Simulation summary

| Crystal | Symmetry | System | Method | Remark | Effective mass of electrons [m_0] |
|---|---|---|---|---|---|
| tetragonal Sr₃Ga₂O₆ | I4/mmm, no. 139 | - | LAK | - | 0.40 |
| LaSc3O6 | Imm2 | +0.5% biaxial strain in the (010) plane | DFT-PBEsol | - | 1.71 |
| monoclinic S₂As₂O₉ | P2₁/c, no. 14 | pressure: 1 GPa | HSE12 | doubtful: the result may have an error that comes from the set-up or the analysis | 1.56 |
| rhombohedral Ga₂B₂P₃Sb | R3m, no. 160 | +4.5% biaxial strain in (0001), no Poisson relaxation | LAK | - | 0.20 |
| tetragonal Ba₂HfGeO₆ | P4/mmm, no. 123 | - | DFT-PBEsol | doubtful | 0.36 |
| cubic Ba₄Al₆O₁₂Te | I4̄3m, no. 217 | fixed Sr₄Al₆O₁₂Te cell | mBJ | - | 0.47 |
| rhombohedral Mg₂YBiO₆ | R3, no. 146 | - | DFT-PBEsol | - | 0.47 |
| monoclinic AgGaOS | P2₁/c, no. 14 | - | GAM | - | 0.30 |
| triclinic CsTlIn₂ICl₃ | P1, no. 1 | 45% unlike-species pairs, P1 ordering | HISS | - | 0.89 |
| rhombohedral Cs₄MgAs₂ | R3̄m, no. 166 | - | DFT-r2SCAN | - | 0.27 |
| Mg2BeCd2HgSe6 | Pm | - | SCAN | - | 0.15 |
| LiTiRhGe | F-43m | on the lattice of LiHfRhGe | TASK | - | 0.72 |